| Compound | Symmetry | System | Functional | Remark | Result |
|---|---|---|---|---|---|
| t-HfO2 | - | self-trapped hole (STH) | DFT (r2SCAN) | - | trapping energy 0.58 eV; height of the level above the top of the valence band 2.12 eV; structural distortion energy ΔE_dist 1.54 eV; hopping barrier 0.04 eV |
| wurtzite GaN | P63mc | C on N's site next to Li on Ga's site | hybrid DFT (HSE06) | C_N–Li_Ga(+5) can rearrange into a lower defect; C_N–Li_Ga(+5) may not be converged; C_N–Li_Ga can rearrange into a lower defect | metastable (5+/4+) charge transition level above the VBM 0.18 eV; metastable (5+/4+) charge transition level below the CBM 3.02 eV |
| rhombohedral LaAlO3(10-14) | - | top layer O, then LaAlO, from the bulk band edges | DFT (r2SCAN) | - | electron affinity 2.4 eV |
| baghdadite (Ca3ZrSi2O9) | - | N atom occupying an O lattice site, site 4e at 0.38 0.61 0.73, in the growth that favours it most | r2SCAN with HSE06 band edges | - | defect formation energy of the +1 charge state for EF at the valence band edge 1.05 eV; defect formation energy of the 0 charge state for EF at the valence band edge 2.19 eV; defect formation energy of the -1 charge state for EF at the valence band edge 4.40 eV |